Calculated properties

am-InGaZnO4, Zn atom (bonded to 4 O; 2.29 Å from the defect) at interstitial H (charge -1; as H on metal; nearest metals Ga at 1.5 Å, Zn at 2.3 Å, Ga at 2.5 Å, Ga at 2.9 Å and Zn at 3.0 Å) by HSE06 on r2SCAN geometries (remark: such values missed their lab check; a learned potential made the glass; the structure isn't a minimum in HSE06; usually not the lowest form at this charge) → quadrupole coupling C_Q of ⁶⁷Zn 12.8 MHz